crystal, space group, case, theory, remark, result
ordered Mg0.2Zn0.8S, No. 160, -, PBEsol, -, birefringence (extraordinary less ordinary index) -0.028
Ba2ScAuO6, Fm-3m, -, LDA, -, birefringence (extraordinary less ordinary index) 0.000
BaNaAs, No. 216, -, PBEsol, -, birefringence (extraordinary less ordinary index) 0.000
GaAl2Sc3N6, No. 156, -, PBEsol, -, birefringence (extraordinary less ordinary index) -0.016
CdCaSi2N4, No. 82, using the CaZnSi2N4 cell parameters, r2SCAN, doubtful, birefringence (extraordinary less ordinary index) -0.045
rock-salt MgTe, -, -, r2SCAN, -, birefringence (extraordinary less ordinary index) 0.000
In2PdF6, No. 225, -, PBEsol, -, birefringence (extraordinary less ordinary index) 0.000; lowest optical phonon at the zone centre (negative if imaginary) 16.62 cm⁻¹
MgZn2F6, P-31m, at 16 GPa, PBEsol, doubtful: two programs disagree under PBEsol, birefringence (extraordinary less ordinary index) -0.046
AuLi2Cl, No. 225, -, EV93, -, birefringence (extraordinary less ordinary index) 0.000
AgMgRbTe2, No. 119, "under uniaxial strain of +1% in the [001] direction, other dimensions fixed", PBEsol, doubtful: two programs disagree under PBEsol, birefringence (extraordinary less ordinary index) -0.141
GeHfO3, No. 160, -, PBEsol, -, birefringence (extraordinary less ordinary index) -0.093